When the initial uptake of bis(ethylbenzene)molybdenum after the inhibitor acetic acid (100 Pa; a layer with a one-molecule gap in each cell wherever it stays) on bare TiN(100) versus amorphous Al2O3 with 7.2 OH per nm² (gas-phase precursor at a pressure of 10 Pa) is calculated with transition-state theory on r2SCAN+rVV10 (no better than guessing on published processes) (remark: this method missed its lab check on sticking probabilities; first steps on ideal surfaces, not a film's selectivity; one patch of a glass that a learned potential made; the slab has a lower form; this approach missed its lab check on selectivity; uptake on Al2O3 is rough; uptake on TiN(100) is rough), the log10(rate on TiN(100) / rate on Al2O3) at 150 °C is -10.2, the log10(rate on TiN(100) / rate on Al2O3) at 250 °C is -8.4 and the log10(rate on TiN(100) / rate on Al2O3) at 350 °C is -7.2.